Calculated properties

HSE predicts that interstitial B in 4H-SiC (total spin moment of 1 μB in the +2 charge state and 0 μB in the +1 charge state) has a mass-weighted displacement ΔQ between the charge states (+2/+1) of 1.00 amu^½ Å and a largest displacement of an atom between the charge states (+2/+1) of 0.17 Å.
r²SCAN gives interstitial Fe in low quartz (SiO2) (total spin moment of 4 μB in the +2 charge state and 3 μB in the +1 charge state) a mass-weighted displacement ΔQ between the charge states (+2/+1) of 6.95 amu^½ Å and a largest displacement of an atom between the charge states (+2/+1) of 0.75 Å.
HSE gives interstitially incorporated H close to where the SiO2 film meets the 4H-SiC(1-100) substrate (5.6 Å from interface 2 in a-SiO2, bonded to 1 O for q = +1 and to 1 Si for q = -1) (remark: one site in one model; a metastable level; the H stays a proton, with its electrons on the stack's own atoms; this method missed its lab check; includes rebonding) a mass-weighted displacement ΔQ between the charge states (0/-1) of 7.4 amu^½ Å.
DD-r²SCAN gives an Os dopant on a Ga site in alpha-GaN (total spin moment of 0 μB in the +1 charge state and 1 μB in the 0 charge state) a mass-weighted displacement ΔQ between the charge states (+1/0) of 2.28 amu^½ Å and a largest displacement of an atom between the charge states (+1/0) of 0.18 Å.
r²SCAN gives vanadium (V, which isn't a vacancy) on Ga's site in InGaZnO4 (P2/m) (with its cations ordered, net spin 1 μB at charge +1 and 2 μB at charge 0) (remark: one charge would lose its carrier to a band) a mass-weighted displacement ΔQ between the charge states (+1/0) of 3.05 amu^½ Å and a largest displacement of an atom between the charge states (+1/0) of 0.29 Å.
HISS gives an Os dopant on an Al site in α-Al2O3 (total spin moment of 1 μB in the 0 charge state and 0 μB in the -1 charge state) a mass-weighted displacement ΔQ between the charge states (0/-1) of 1.20 amu^½ Å and a largest displacement of an atom between the charge states (0/-1) of 0.08 Å.
HISS predicts that the C–H complex (C_O–H_i) in m-HfO2 (O site with 4 Hf ligands, mean bond length 2.20 Å, net spin moment 1 μB when the charge is 0 and 0 μB when it is -1, metastable geometry at charge 0) (remark: one charge is never the lowest (negative U)) has a mass-weighted displacement ΔQ between the charge states (0/-1) of 2.52 amu^½ Å and a largest displacement of an atom between the charge states (0/-1) of 0.20 Å.
r²SCAN predicts that a Si dopant on an Al site in wurtzite AlN (total spin moment of 1 μB in the 0 charge state and 0 μB in the -1 charge state) (remark: one charge is never the lowest (negative U)) has a mass-weighted displacement ΔQ between the charge states (0/-1) of 2.59 amu^½ Å and a largest displacement of an atom between the charge states (0/-1) of 0.42 Å.
HISS predicts that Mn on Si's site in zinc-blende SiGe (F-43m) (an ordered alloy, net spin 4 μB at charge -1 and 5 μB at charge -2) has a mass-weighted displacement ΔQ between the charge states (-1/-2) of 1.67 amu^½ Å and a largest displacement of an atom between the charge states (-1/-2) of 0.06 Å.
DD-r²SCAN gives the Se–Se complex (Se_Si–Se_Si) in diamond cubic Si (total spin moment of 0 μB in the +2 charge state and 1 μB in the +1 charge state) a mass-weighted displacement ΔQ between the charge states (+2/+1) of 0.64 amu^½ Å and a largest displacement of an atom between the charge states (+2/+1) of 0.03 Å.
r²SCAN gives a Mo substitutional in diamond-cubic Ge (total spin moment of 2 μB in the 0 charge state and 1 μB in the -1 charge state) (remark: the spin is unsure; one charge would lose its carrier to a band) a mass-weighted displacement ΔQ between the charge states (0/-1) of 1.15 amu^½ Å and a largest displacement of an atom between the charge states (0/-1) of 0.05 Å.
r²SCAN gives a Si vacancy in orthorhombic Si2N2O (Cmc2_1) (total spin moment of 1 μB in the -3 charge state and 0 μB in the -4 charge state) (remark: an unsure charge correction) a mass-weighted displacement ΔQ between the charge states (-3/-4) of 1.56 amu^½ Å and a largest displacement of an atom between the charge states (-3/-4) of 0.22 Å.
HSE predicts that O_i near the o-HfO2(100)/a-SiO2 interface (1.3 Å into the amorphous SiO2 from interface 1, bonded to 1 O + 1 Si at charge 0, bonded to 1 Hf + 1 Si at charge -2) (remark: one site in one model; a metastable level; this method missed its lab check; includes rebonding) has a mass-weighted displacement ΔQ between the charge states (0/-1) of 14.2 amu^½ Å.
DD-r²SCAN gives a Ta dopant on a Si site in beta-Si3N4 (total spin moment of 1 μB in the 0 charge state and 0 μB in the -1 charge state) (remark: the spin is unsure) a mass-weighted displacement ΔQ between the charge states (0/-1) of 2.48 amu^½ Å and a largest displacement of an atom between the charge states (0/-1) of 0.16 Å.
HSE predicts that V_O defect in the interface region of a-HfO2 on a-InGaZn4O7 (at a depth of 5.5 Å in amorphous InGaZn4O7 from interface 1, with 1 In and 3 Zn nearest neighbors) (remark: one site in one model; the glass itself may hold the carrier; a nearby site is lower; a lower state of another sort isn't counted; not converged with the cell's size; a lower structure may be missing; this method missed its lab check; includes rebonding) has a mass-weighted displacement ΔQ between the charge states (+2/0) of 21.3 amu^½ Å.
HSE gives C on O's site in β-Ga2O3 (C2/m) (on the O site with 3 Ga neighbours at a mean 1.91 Å, net spin 1 μB at charge +3 and 0 μB at charge +2, in a metastable form at charge +2) (remark: it has rearranged away from the named sites; one charge is never the lowest (negative U)) a mass-weighted displacement ΔQ between the charge states (+3/+2) of 4.24 amu^½ Å and a largest displacement of an atom between the charge states (+3/+2) of 0.33 Å.